rock-salt lead(II) telluride(110) surface [Fm-3m] (6.9 Å slab) was studied in GGA-PBEsol, where its work function equals 4.5 eV. Experiment gives PbTe (cubic, Fm-3m) a work function of 5 eV (298 K).
Within GGA-PBEsol, B2 AuMg(110) surface [Pm-3m] (20.8 Å slab) is found to have a work function of 4.2 eV.
Within r²SCAN, the (100) surface of NbWMoSi6 [Fmm2] (9.1 Å film) is found to have a work function of 4.1 eV.
A sheet of 3R-MoSSe [R3m] (5 layers) was studied in PBE+D3(BJ) (remark: doubtful), where its work function equals 5.9 eV.
The (001) surface of V2Cl [C222] (5.7 Å film) was studied in r2SCAN+rVV10, where its work function equals 4.7 eV.
Within GGA-PBEsol, europium iron arsenide(101) surface [I4/mmm] (3.7 Å slab) is found to have a work function of 4.5 eV.
A 2D sheet of niobium tin platinum sulfide NbSnPtS₆ [Cm] (1 ML) was studied in PBE+D3(BJ) (remark: doubtful), where its work function equals 5.0 eV.
Within DFT-LDA, MnP-type nickel monosilicide(100) surface (12.7 Å slab) is found to have a work function of 4.9 eV. Experimentally, NiSi (Pnma) has a work function of 4.82 eV.
intermetallic CrNi₃(100) surface [I4/mmm] (5.2 Å slab) was studied in revPBE (remark: not the ground state), where its work function equals 4.2 eV.
Within GGA-PBEsol, NaCl-type cadmium(II) selenide(001) surface (17.2 Å slab) is found to have a work function of 5.2 eV.
Within DFT-LDA, a sheet of TaSnS4 [P2/m] (3 layers) is found to have a work function of 5.8 eV.
Within PW91, the (10-10) surface of MoP [P63/mmc] (5.5 Å film) is found to have a work function of 4.8 eV.
beta-tin elemental silicon(001) surface [I4₁/amd] (7.9 Å slab) was studied in GGA-PBEsol, where its work function equals 4.7 eV. In experiments on Si (Fd-3m), the work function is 4.8 eV (single crystal, (001) face, clean 2x1 reconstructed surface, doping below 1e18 cm-3, photoemission yield spectroscopy).
A 2D sheet of bismuth selenide Bi₃Se₄ [R-3m] (1 ML) was studied in PBE+D4, where its work function equals 4.7 eV.
Within GGA-PBEsol, a 2D sheet of tantalum iridium tetratelluride [Pmn2₁] (layer count 2) is found to have a work function of 4.3 eV.
Within r2SCAN+rVV10, a 2D sheet of HfSSnTe₃ [Pm] (1 ML) (remark: doubtful) is found to have a work function of 5.4 eV.